First-principles data

α-cristobalite SiO2(101) with 4.9 single silanols per nm², Hf atom (in C6H17HfN2Se; bonded to 2 N and Se, and to 2 O of the surface) of the adsorbed product of the step O-Hf(NEtMe)3* + H2Se → O-Hf(NEtMe)2(SeH)* + HNEtMe (earlier: Hf(NEtMe)4 binds at O-H and loses NEtMe as HNEtMe), coverage 0.61 per nm² by r2SCAN+rVV10 (remark: the product may have lower forms) → Hf-N bond length (min) 2.01 Å, maximum bond distance r_max(Hf–N) 2.02 Å, interatomic distance between bonded Hf and Se atoms 2.64 Å, minimum Hf–O bond distance to the substrate 1.98 Å, max. Hf-O bond length (adsorbate-substrate) 2.48 Å, height above the topmost non-hydrogen atom of the adsorbate-free surface 1.4 Å